Simulation summary

When YMoC2 (Pnma) is calculated with r2SCAN meta-GGA, the elastic shear modulus is 111 GPa and the elastic modulus is 283 GPa.
When Sr3Ga2O6 (I4/mmm) is calculated with a calculation of effective masses (r2SCAN on HSE06's structure, without spin-orbit coupling), the energy separation between the CBM and the opposite-spin conduction band edge is 0.00 eV, the splitting between the lowest and next conduction bands at the conduction band minimum is 1.64 eV, the smallest separation ΔE_min to the next band for near-edge hole states is 0.08 eV, the mh* along the lightest direction is 0.83 m₀, the depth of the highest opposite-spin valence state below the valence band maximum is 0.00 eV and the energy separation to the next band at the valence band maximum is 0.12 eV.
We ran DFT (PBEsol) on Pb16CrTi15O48 (Fm-3m) and found that its highest magnetic moment on any atom is 1.51 μ_B, its net magnetization is 0.02 T, its absolute spin polarisation at the Fermi level is 100 % and its min(E_non-FM) − EFM is 4 meV per magnetic atom.
When Sr2Ag2Al (Fdd2) is calculated with revTPSS, the cell volume per atom is 26.9 Å^3/atom.